Within PBEsol ΔSCF on r2SCAN+rVV10 geometries, a surface Al atom (bonded to 2 F and 2 O, and to C of the adsorbate; 1.0 Å below the adsorbate-free surface's top heavy atom) beside intact adsorbed InMe3 on amorphous Al2O3 bearing 7.2 fluorine atoms per square nanometer (areal coverage of 0.90 per square nanometer) (remark: its lab check passed, but had no case like this; one small patch, and a learned potential made the glass; the surface is metastable, as it has a lower form; its calibration, in a metal, may not carry over; at best metastable, as a reacted form is lower; a bond of the surface opens) is found to have an Al 2p3/2 binding energy (referenced to the vacuum level of the adsorbate-free surface, calibrated to one measured line) of 80.75 eV.